| compound | symmetry | functional | width of the photon-energy range with hyperbolic dispersion [eV] | mean ε2 over 800–2500 nm (interband only, no Drude term) |
|---|---|---|---|---|
| Pd7AuTe2 | #139 | r²SCAN | 0.00 | 36 |
| LaCo2Ga | #166 | r²SCAN | 0.00 | 32 |
| PtCuAu6 | #123 | r²SCAN | 0.00 | 27 |
| Mg2Cu3 | #64 | r²SCAN | 0.00 | 43 |
| PdAgZn4 | #65 | r²SCAN | 0.00 | 20 |
| SrScSi4 | Pbam | r²SCAN | 0.00 | 48 |
| TaNi9Sn2 | #123 | r²SCAN | 0.00 | 57 |
| Nb2Fe3Cu | P63/mmc | r²SCAN | 0.00 | 64 |